MACE-MPA-0 (machine-learned potential) predicts that GaAl₃As₄ (#156) has a heat of formation of -0.45 eV/atom.